| Compound | Theory | Remark | Result |
|---|---|---|---|
| non-crystalline Fe85B5P10 (at.%) | DFT (r2SCAN) | a learned potential made the glass | density ρ 7.291 g/cm³; average coordination number 12.4; average bond distance 2.548 Å; formation energy per atom -0.00341 eV per atom |
| non-crystalline Mo54Fe40P6 (at.%) | DFT (r2SCAN) | a learned potential made the glass | density ρ 9.019 g/cm³; average bond distance 2.737 Å; formation energy per atom 0.207 eV per atom |